Formula & Symmetry & Case & Method & Remark & Result \\
\hline
wurtzite gallium(III) nitride & P63mc, #186 & complex of manganese on the gallium site and silicon on the gallium site, charge 0, spin 5/2, about Cs symmetry, nucleus: Ga with 4 N at 1.91 to 1.97 Å, 3.19 Å from the atom with the most spin, mean of 2 alike & PBEsol on HSE06 geometries & the isotropic part lacks core polarization & A_iso(⁶⁹Ga) 10.8 MHz; axial hyperfine coupling constant b of ⁶⁹Ga (with A∥ = a + 2b) 0.69 MHz \\
F-terminated amorphous SiO2 (4.1 F nm⁻²) & - & C atom (bonded to 2 H, O and C; one of 3 alike) of intact adsorbed (3-aminopropyl)triethoxysilane, surface concentration Γ = 0.69 nm⁻² & r2SCAN+rVV10 & one small patch, and a learned potential made the glass; the surface is metastable, as it has a lower form & shortest C–H bond length 1.09 Å; d_max(C–H) 1.10 Å; bond length d(C-O) 1.44 Å; C–C bond length 1.51 Å; height above the topmost non-hydrogen atom of the adsorbate-free surface 2.3 Å \\